When interstitial Mg at the perfect 60° dislocation in Si [Fd-3m] (Burgers vector 1/2⟨110⟩, line along ⟨110⟩, glide plane (111), core structure: glide set, with a 5/7 ring and its core atoms paired along the line, one defect per 15.4 Å of line) is calculated with r2SCAN (remark: this method missed its lab check; the clean dislocation would itself be charged), the binding energy to the dislocation (positive if they attract, Fermi level at mid-gap, charge 0 at the core and +2 in the bulk) is 1.41 eV.

We ran HSE06 on r2SCAN geometries on substitutional Se on the As site at the Ga-core 90° Shockley partial in gallium arsenide (GaAs) [F-43m] (Burgers vector 1/6⟨112⟩, line along ⟨110⟩, glide plane (111), core structure: glide set, with the double-period reconstruction, one defect per 16.0 Å of line) (remark: the same calculation in r2SCAN missed its lab check in Si; includes the potential of a charged line, which depends on the cell) and found that its binding energy to the dislocation (positive if they attract, Fermi level 0.45 eV above the valence band) is 0.57 eV and its binding energy to the dislocation (positive if they attract, Fermi level 1.19 eV above the valence band) is 0.57 eV.

We ran r2SCAN on Si-site C at an a-type TED in silicon carbide (SiC) [P63mc] (4H polytype, b = 1/3⟨11-20⟩, line direction [0001], slip plane (1-100), lowest-energy core found, defect spacing 10.1 Å along the line) (remark: this method missed its lab check in Si; the core shifts or is rebuilt, so it depends on the defects' spacing; may not be converged with the cell's size; a better reconstructed core would probably bind less) and found that its binding energy to the dislocation (positive if they attract, charge 0) is 4.14 eV.

When Cu interstitial at the P core of the perfect 60° dislocation in indium phosphide (InP) [F-43m] (Burgers vector 1/2⟨110⟩, line along ⟨110⟩, glide plane (111), core structure: glide set, with a 5/7 ring and a single period, one defect per 16.7 Å of line) is calculated with HSE06 on r2SCAN geometries (remark: the same calculation in r2SCAN missed its lab check in Si; includes the potential of a charged line, which depends on the cell), the binding energy to the dislocation (positive if they attract, charge +1) is 1.40 eV.